Computed values

With SevenNet-l3i5 (machine-learned potential), we obtain for Al2Si2S5O (Cm, monoclinic) a S-wave velocity of the polycrystalline material of 3.854 km/s and a Debye temperature derived from elastic moduli of 487.3 K. With PET-OMat-S (machine-learned potential), we obtain for Ta2TiNb3W8Cr2 (Pm) a S-wave velocity of the polycrystalline material of 2.270 km/s and a Debye temperature derived from elastic moduli of 300.4 K.